Calculated properties

| Formula | Symmetry | Functional | Ta–neighbour distance averaged over the 11 closest atoms [Å] |
|---|---|---|---|
| TaAs2 | C2/m | DFT-r2SCAN | 2.862 |